compound & symmetry & functional & energy of formation [eV per atom] & experiment \\
\hline
HfSe2Cl2 & C2/m & HSE06+D3 & -1.48 & - \\
PtS & P4$_{2}$/m, no. 84 & r2SCAN+rVV10 & -0.50 & PtS (P42/mmc): formation enthalpy -19.7 kcal/mol (298 K) \\